{"formula": "NiAl", "sg": "Pm-3m, No. 221", "case": "slip on (110) with slip vector [001], under 2% compressive biaxial strain in the plane", "xc": "LDA on r²SCAN geometries", "remark": "not checked against measurements", "unstable stacking-fault energy, relaxed only along the normal [mJ/m²]": 1286}
{"formula": "single substitutional Ni impurity in the surface plane of Rh(111)", "xc": "r²SCAN+rVV10 on rescaled rev-vdW-DF2 geometries", "remark": "the same calculation in rev-vdW-DF2 missed its lab check on pure metals; the slab may have a lower magnetic state", "Ni-for-Rh replacement energy (reference states: ferromagnetic solid for Ni, elemental solid for Rh) [eV]": 0.18, "E_segr from a like site at 4.3 Å depth to this site (negative if exothermic) [eV]": -0.18}
{"formula": "Ir", "sg": "Fm-3m, No. 225", "case": "isolated 0.67 nm thick (111) slab, 3 atomic layers, with 7.8 N atoms/nm² adsorbed in an ordered layer on the top face, 300 K, current along [10-1]", "xc": "RPBE on rescaled r²SCAN geometries", "remark": "not checked against measurements", "Sharvin conductance per unit width [G₀/nm]": 11.3, "ballistic conductance per unit area [×10¹⁵ S/m²]": 1.30, "ratio of ballistic conductance per cross-sectional area to that of the bulk": 0.652, "σ/σ_bulk (same constant τ)": 0.405, "G_bal/G_bal,clean along the same crystal direction": 0.626}
{"formula": "ruthenium on Al sites in the RuAl(110) / Si-terminated 3C-SiC(111) coincidence interface", "case": "one antisite atom per 1.64 nm², matched at 13:20 surface cells, rotated by 16.1°, SiC strained by 0.8% and -1.3%", "xc": "PBEsol", "remark": "not checked against measurements; an idealized interface, with no sites tried inside the SiC", "E_seg at the most stable segregation site, relative to a substitutional site in bulk RuAl (negative if bound) [eV]": -0.86}